* trigonal Li3F2Cl (space group #164): DFT (PBEsol) bulk modulus 54 GPa
* monoclinic Pd10ZnHg (space group #12): MACE-MPA-0 (machine-learned potential) bulk modulus 143 GPa
* monoclinic Nb2WVC4 (space group #8): PET-OMat-S (machine-learned potential) bulk modulus 298 GPa
* monoclinic Li2Hg2TeSe (space group #12): PET-MAD-S 1.6 (machine-learned potential) bulk modulus 20 GPa
* hexagonal ZrNiCuAl (space group #187): DFT (PBEsol) bulk modulus 151 GPa
* cubic Sc3PtO (space group #221): vdW-DF3-opt2 bulk modulus 137 GPa
* tetragonal Ni4NbV3 (space group #139): SevenNet-0 (machine-learned potential) bulk modulus 194 GPa
* YScZnAg (space group F-43m): DFT (PBEsol) bulk modulus 79 GPa
* WV3N4 (space group Cmm2): PET-OMat-S (machine-learned potential) bulk modulus 353 GPa
* Ca4Mg (space group I4/m): DFT (PBEsol) bulk modulus 20 GPa
* rhombohedral LaRhF6 (space group #148): r2SCAN meta-GGA (remark: doubtful: it relaxed to a cell whose proportions differ from the given one's by over 8%) bulk modulus 18 GPa
* LiScIrSb (space group F-43m): DFT (PBEsol) bulk modulus 132 GPa
* rhombohedral Rb4CdP2 (space group #166): DFT (PBEsol) bulk modulus 16 GPa
* trigonal GeSi4C5 (space group #156): DFT (PBEsol) bulk modulus 215 GPa
* orthorhombic Ta4Nb4CoRu (space group #65): DFT (PBEsol) (remark: doubtful: it relaxed to a cell whose proportions differ from the given one's by over 8%) bulk modulus 216 GPa
* rhombohedral Nb2VMoC4 (space group #160): DFT (PBEsol) bulk modulus 327 GPa
* tetragonal Hf3Rh2Cu (space group #123): SevenNet-l3i5 (machine-learned potential) (remark: doubtful: it relaxed to a cell whose proportions differ from the given one's by over 8%) bulk modulus 160 GPa
* RbNaZn2Sb2 (space group P-3m1): GAM bulk modulus 22 GPa
* hexagonal ScCuIn (space group #194): DFT (PBEsol) bulk modulus 90 GPa
* rhombohedral SrIn2SnO6 (space group #148): MACE-MPA-0+D3(BJ) (machine-learned potential) bulk modulus 90 GPa
* orthorhombic Hf2TiFe6Sn3 (space group #71): PET-OMat-S (machine-learned potential) bulk modulus 177 GPa
* Cd5HgSTe5 (space group P3m1): Stillinger-Weber (force field) bulk modulus 45 GPa
* Ca2H2BrI (space group P4mm): HSE06 hybrid DFT bulk modulus 12 GPa
* cubic Mg4SiGeO8 (space group #216): DFT (PBEsol) bulk modulus 176 GPa